First-principles data

crystal; symmetry; method; result
monoclinic Ag2HgSiSeS3; Cm, #8; DFT (r2SCAN); "single-crystal elastic constant C44 21.1 GPa; single-crystal elastic constant C55 16.8 GPa; single-crystal elastic constant C66 10.1 GPa; single-crystal elastic constant C15 0.8 GPa; single-crystal elastic constant C25 2.0 GPa; single-crystal elastic constant C35 1.7 GPa"
rhombohedral Mg2TaVO6; R3, #146; r2SCAN+U and HSE06; "single-crystal elastic constant C11 328 GPa; single-crystal elastic constant C12 138 GPa; single-crystal elastic constant C13 117 GPa; single-crystal elastic constant C33 307 GPa; single-crystal elastic constant C44 75.6 GPa; single-crystal elastic constant C14 8.4 GPa"
Na4FeO3; Cc; r2SCAN+U and HSE06; "single-crystal elastic constant C11 79.2 GPa; single-crystal elastic constant C12 40.2 GPa; single-crystal elastic constant C13 35.4 GPa; single-crystal elastic constant C22 93.8 GPa; single-crystal elastic constant C23 33.0 GPa; single-crystal elastic constant C33 76.4 GPa"
orthorhombic YWN3; Ama2, #40; DFT (r2SCAN); "single-crystal elastic constant C11 326 GPa; single-crystal elastic constant C12 113 GPa; single-crystal elastic constant C13 87.2 GPa; single-crystal elastic constant C22 203 GPa; single-crystal elastic constant C23 72.3 GPa; single-crystal elastic constant C33 183 GPa"
tetragonal Ag2MgTiS4; I-4, #82; DFT (r2SCAN); single-crystal elastic constant C16 0.5 GPa
SiP2Se6; R3; r2SCAN+rVV10 and r2SCAN; single-crystal elastic constant C15 1.9 GPa
monoclinic MnP2S6; C2, #5; r2SCAN+rVV10 and HSE06; "single-crystal elastic constant C44 6.3 GPa; single-crystal elastic constant C55 8.3 GPa; single-crystal elastic constant C66 34.3 GPa; single-crystal elastic constant C15 -0.5 GPa; single-crystal elastic constant C25 -0.8 GPa; single-crystal elastic constant C35 -0.2 GPa"
kiddcreekite Cu6SnWS8; -; DFT (r2SCAN); "single-crystal elastic constant C11 86.4 GPa; single-crystal elastic constant C12 52.2 GPa; single-crystal elastic constant C44 32.6 GPa"
orthorhombic CuZrTiO5; P212121, #19; r2SCAN and HSE06; "single-crystal elastic constant C44 42.3 GPa; single-crystal elastic constant C55 64.1 GPa; single-crystal elastic constant C66 100 GPa"
double perovskite NaGdMgWO6; -; r2SCAN and HSE06; "single-crystal elastic constant C11 242 GPa; single-crystal elastic constant C12 94.4 GPa; single-crystal elastic constant C13 91.9 GPa; single-crystal elastic constant C22 232 GPa; single-crystal elastic constant C23 90.3 GPa; single-crystal elastic constant C33 229 GPa"
trigonal Sr6Ru3O14; P3, #143; PBEsol+U; single-crystal elastic constant C15 3.6 GPa
rhombohedral NiCo4VS8; R3m, #160; r2SCAN+U and HSE06; single-crystal elastic constant C46 3.3 GPa
Cs4Cu3F10; C2; r2SCAN and HSE06; "single-crystal elastic constant C11 52.5 GPa; single-crystal elastic constant C12 22.4 GPa; single-crystal elastic constant C13 25.5 GPa; single-crystal elastic constant C22 52.8 GPa; single-crystal elastic constant C23 20.9 GPa; single-crystal elastic constant C33 47.1 GPa"
monoclinic Cu2MgSiSe3S; Cm, #8; DFT (r2SCAN); "single-crystal elastic constant C44 37.1 GPa; single-crystal elastic constant C55 38.4 GPa; single-crystal elastic constant C66 17.5 GPa; single-crystal elastic constant C15 -0.4 GPa; single-crystal elastic constant C25 -0.6 GPa; single-crystal elastic constant C35 -0.9 GPa"
orthorhombic MgCo2Mn2O8; Imm2, #44; r2SCAN+U and HSE06; "single-crystal elastic constant C44 92.2 GPa; single-crystal elastic constant C55 83.9 GPa; single-crystal elastic constant C66 54.3 GPa"
orthorhombic Al4SnO7; Pmn21, #31; DFT (r2SCAN); "single-crystal elastic constant C11 128 GPa; single-crystal elastic constant C12 36.7 GPa; single-crystal elastic constant C13 11.9 GPa; single-crystal elastic constant C22 140 GPa; single-crystal elastic constant C23 20.1 GPa; single-crystal elastic constant C33 90.4 GPa"
MgIn2Te2Se2; C2; r2SCAN+rVV10 and r2SCAN; "single-crystal elastic constant C44 22.7 GPa; single-crystal elastic constant C55 9.1 GPa; single-crystal elastic constant C66 21.0 GPa; single-crystal elastic constant C15 -1.0 GPa; single-crystal elastic constant C25 -0.5 GPa; single-crystal elastic constant C35 0.6 GPa"
KCa(CO3)F; P-6m2; DFT (r2SCAN); "single-crystal elastic constant C11 110 GPa; single-crystal elastic constant C12 37.2 GPa; single-crystal elastic constant C13 29.6 GPa; single-crystal elastic constant C33 123 GPa; single-crystal elastic constant C44 22.1 GPa"
monoclinic SrCrSeO6; C2, #5; r2SCAN and HSE06; "single-crystal elastic constant C11 273 GPa; single-crystal elastic constant C12 110 GPa; single-crystal elastic constant C13 58.5 GPa; single-crystal elastic constant C22 252 GPa; single-crystal elastic constant C23 54.8 GPa; single-crystal elastic constant C33 137 GPa"
cubic Co3CrSe4; P-43m, #215; r2SCAN+U and HSE06; single-crystal elastic constant C46 1.8 GPa
trigonal ZnSnTeO6; P321, #150; DFT (r2SCAN); "single-crystal elastic constant C11 283 GPa; single-crystal elastic constant C12 129 GPa; single-crystal elastic constant C13 111 GPa; single-crystal elastic constant C33 200 GPa; single-crystal elastic constant C44 61.0 GPa; single-crystal elastic constant C14 15.6 GPa"
tetragonal Cu2HgI4; P-42m, #111; r2SCAN+rVV10 and r2SCAN; "single-crystal elastic constant C11 35.4 GPa; single-crystal elastic constant C12 24.6 GPa; single-crystal elastic constant C13 21.8 GPa; single-crystal elastic constant C33 32.1 GPa; single-crystal elastic constant C44 11.8 GPa; single-crystal elastic constant C66 15.6 GPa"
monoclinic GaAl3N4; Cm, #8; DFT (r2SCAN); single-crystal elastic constant C46 -6.6 GPa
AgGaSiS4; I-4; DFT (r2SCAN); "single-crystal elastic constant C11 65.6 GPa; single-crystal elastic constant C12 23.5 GPa; single-crystal elastic constant C13 39.5 GPa; single-crystal elastic constant C33 61.5 GPa; single-crystal elastic constant C44 27.5 GPa; single-crystal elastic constant C66 22.8 GPa"
orthorhombic Ba2LaInS5; Cmc21, #36; r2SCAN+rVV10 and r2SCAN; "single-crystal elastic constant C11 98.1 GPa; single-crystal elastic constant C12 26.7 GPa; single-crystal elastic constant C13 34.6 GPa; single-crystal elastic constant C22 29.2 GPa; single-crystal elastic constant C23 28.7 GPa; single-crystal elastic constant C33 59.8 GPa"
CuAlTeS; I212121; DFT (r2SCAN); "single-crystal elastic constant C11 95.9 GPa; single-crystal elastic constant C12 53.9 GPa; single-crystal elastic constant C13 55.2 GPa; single-crystal elastic constant C22 88.8 GPa; single-crystal elastic constant C23 55.0 GPa; single-crystal elastic constant C33 95.1 GPa"
orthorhombic Ba2BiVO6; Cmc21, #36; DFT (r2SCAN); "single-crystal elastic constant C11 97.9 GPa; single-crystal elastic constant C12 19.9 GPa; single-crystal elastic constant C13 43.5 GPa; single-crystal elastic constant C22 44.4 GPa; single-crystal elastic constant C23 28.9 GPa; single-crystal elastic constant C33 111 GPa"
monoclinic InGaCrF6; C2, #5; r2SCAN+U and HSE06; single-crystal elastic constant C46 -3.1 GPa
Sr2Nb2O7; Cmc21; DFT (r2SCAN); "single-crystal elastic constant C44 37.9 GPa; single-crystal elastic constant C55 99.2 GPa; single-crystal elastic constant C66 63.2 GPa"
MnInAlS4; I-4; r2SCAN and HSE06; "single-crystal elastic constant C11 54.3 GPa; single-crystal elastic constant C12 32.6 GPa; single-crystal elastic constant C13 30.2 GPa; single-crystal elastic constant C33 58.2 GPa; single-crystal elastic constant C44 28.4 GPa; single-crystal elastic constant C66 31.2 GPa"
chalcopyrite InAlAs2; I-42d, #122; r2SCAN+rVV10 and r2SCAN; "single-crystal elastic constant C11 101 GPa; single-crystal elastic constant C12 52.8 GPa; single-crystal elastic constant C13 53.1 GPa; single-crystal elastic constant C33 100 GPa; single-crystal elastic constant C44 47.8 GPa; single-crystal elastic constant C66 47.6 GPa"
monoclinic Na2CdGe2S6; Cc, #9; DFT (r2SCAN); "single-crystal elastic constant C11 32.7 GPa; single-crystal elastic constant C12 20.1 GPa; single-crystal elastic constant C13 14.1 GPa; single-crystal elastic constant C22 47.4 GPa; single-crystal elastic constant C23 18.9 GPa; single-crystal elastic constant C33 53.1 GPa"